At the DFT-PBEsol level, Ag3Zn3Ga2 in Amm2 shows a formation energy of -0.03 eV per atom.
At the DFT-PBEsol level, ordered Sn0.5Ge0.5Te in Fd-3m shows a formation energy of -0.18 eV per atom.